First-principles data

hybrid DFT (HSE06) predicts that Ba₃Hf₂TaNbO₁₂ (space group Cmme, orthorhombic) has a density of 7.51 g/cm³ and an energy above the convex hull of competing phases of 24 meV atom⁻¹.

r2SCAN+rVV10 gives HgAl₂Se₂ (space group P3̄m1, trigonal) a density of 5.28 g/cm³, an energy above the convex hull of competing phases of 69 meV atom⁻¹ and an E_coh per atom of 3.32 eV per atom.

r2SCAN+rVV10 gives Na₂Sn₃O₇ (space group P1̄, triclinic) a density of 5.13 g/cm³, an energy above the convex hull of competing phases of 76 meV atom⁻¹ and an E_coh per atom of 4.61 eV per atom.

DFT (r2SCAN) gives SrGa2O4 (space group Pnma) a density of 6.28 g/cm³, an energy above the convex hull of competing phases of 101 meV atom⁻¹ and an E_coh per atom of 5.05 eV per atom.

r2SCAN+rVV10 predicts that InSnNb₂S₄ (space group P3̄m1, trigonal) (spin polarisation off) has a density of 5.48 g/cm³, an E_coh per atom of 4.99 eV per atom and a DOS at the Fermi level of 0.431 per eV per atom.

DFT (r2SCAN) gives Ti₃VO₆ (space group Pc, monoclinic) a density of 4.68 g/cm³, an energy above the convex hull of competing phases of 8 meV atom⁻¹, an E_coh per atom of 6.65 eV per atom and a DOS at the Fermi level of 0.18 per eV per atom.

DFT (r2SCAN) gives CoAl₆ (space group Cmcm, orthorhombic) a density of 3.57 g/cm³, an energy above the convex hull of competing phases of 59 meV atom⁻¹, an E_coh per atom of 3.92 eV per atom and a DOS at the Fermi level of 0.42 per eV per atom.

DFT (r2SCAN) predicts that Cu2Mg10Zn13Te24 (space group Pm) has a density of 4.82 g/cm³, an energy above the convex hull of competing phases of 30 meV atom⁻¹ and an E_coh per atom of 2.72 eV per atom.

r2SCAN+U predicts that V4O9 (space group C2/m) has a density of 3.14 g/cm³ and an energy above the convex hull of competing phases of 7 meV atom⁻¹. Measurements on V4O9 (orthorhombic, Pnma) find a density of 3.77 g/cm³ (X-ray density).

rev-vdW-DF2 gives Ga3SbO6F2 (space group P-31c) a density of 4.81 g/cm³ and an energy above the convex hull of competing phases of 94 meV atom⁻¹.

r2SCAN+rVV10 gives WTe4O5F20 (space group P-1) a density of 4.28 g/cm³, an energy above the convex hull of competing phases of 26 meV atom⁻¹ and an E_coh per atom of 3.79 eV per atom.

DFT (r2SCAN) gives W2TeSe3 (space group R3m) a density of 8.68 g/cm³, an energy above the convex hull of competing phases of 20 meV atom⁻¹ and an E_coh per atom of 4.77 eV per atom.